r2SCAN gives Fe2Sn3 (P-4c2, tetragonal) a states at the Fermi level of 0.089 per eV per atom.
r2SCAN predicts that Sc2TiS4 (C2/m, monoclinic) has an energy above hull of 56 meV/atom, a cohesive energy of 5.49 eV/atom and a density of 3.19 g/cm³.
r²SCAN+rVV10 gives CsCdIBr2 (P21/m) a theoretical least direct gap with spin-orbit coupling of 3.13 eV.
r2SCAN predicts that Sr12MgZn5 (Immm, orthorhombic) has an electrons per atom (filled shells, Zn 3d) of 10 and a band centre from the Fermi level (filled shells, Zn 3d) of -7.25 eV.
r2SCAN gives Sc2HfRh4Zn (R-3m, rhombohedral) an electrons per atom (filled shells, Sc 3d) of 1.8, a band centre from the Fermi level (filled shells, Sc 3d) of -2.87 eV, an electrons per atom (filled shells, Hf 5d) of 2.8, a band centre from the Fermi level (filled shells, Hf 5d) of -3.41 eV, an electrons per atom (filled shells, Rh 4d) of 8.4 and a band centre from the Fermi level (filled shells, Rh 4d) of -3.05 eV.
r²SCAN+U gives Ba2BiCoO6 (I4/mmm) an elastic constant (C11) of 204 GPa, an elastic constant (C12) of 41.8 GPa, an elastic constant (C13) of 81.5 GPa, an elastic constant (C33) of 280 GPa, an elastic constant (C44) of 76.3 GPa and an elastic constant (C66) of 67.1 GPa.
r2SCAN predicts that NiAlSi (F-43m, cubic) has a volume of 14 Å³ per atom.
r2SCAN predicts that HfZn12 (I4/mmm, tetragonal) has a plasma frequency of 5.49 eV, a rms Fermi velocity of 8.43 ×10⁵ m/s, a resistivity times mean free path of 15.2 ×10⁻¹⁶ Ω m², a lowest plasma frequency of 5.03 eV, a highest plasma frequency of 6.30 eV and a resistivity times mean free path along best axis of 11.6 ×10⁻¹⁶ Ω m².
r2SCAN gives ScFeGe3 (Pbcm, orthorhombic) a mean Bader charge (Sc) of 1.52 e, a mean Bader charge (Fe) of 0.13 e and a mean Bader charge (Ge) of -0.55 e.
r2SCAN gives CsS2O4 (P21/c, monoclinic) a volume of 20 Å³ per atom.
r²SCAN+rVV10 predicts that C8H16N4O2 (P21/c, monoclinic) has an electrons per atom (filled shells, C 2p) of 2.7, a band centre from the valence band top (filled shells, C 2p) of -5.90 eV, an electrons per atom (filled shells, H 1s) of 0.7, a band centre from the valence band top (filled shells, H 1s) of -5.82 eV, an electrons per atom (filled shells, O 2p) of 4.4 and a band centre from the valence band top (filled shells, O 2p) of -4.12 eV.
r2SCAN predicts that Hf4RhAl (I422) has a unscreened plasma energy of free electrons of 2.95 eV, a least unscreened plasma energy over polarisations of 1.68 eV, a lowest plasmon of 16.41 eV, a plasmonic quality −ε1/ε2 at 633 nm of 0.47, a sunlight absorbed by an opaque piece of 36 % and a daylight through a 10 nm film of 29 %.
r2SCAN gives the 119Sn Mössbauer spectrum of Mg4AgSn (C2/c) an isomer shift against CaSnO3 or SnO2 (Sn) of 2.20 mm/s, a quadrupole splitting (Sn) of 0.78 mm/s, a field gradient Vzz (Sn) of -9.25 ×10²¹ V/m² and a field gradient's asymmetry (Sn) of 0.26.
r2SCAN gives Zr2Pd9Ga (P4/mmm, tetragonal) an elastic constant (C11) of 262 GPa, an elastic constant (C12) of 140 GPa, an elastic constant (C13) of 144 GPa, an elastic constant (C33) of 252 GPa, an elastic constant (C44) of 96.4 GPa and an elastic constant (C66) of 94.3 GPa.
r2SCAN predicts that CaSc2Au4In (R-3m, rhombohedral) has a colour CIELAB (L*) of 78, a colour CIELAB (a*) of 2, a colour CIELAB (b*) of 3 and a colour CIELAB (C*) of 4.
r2SCAN gives TlBa2Cu2AmO7 (Pmm2) an energy of formation of -2.0 eV per atom.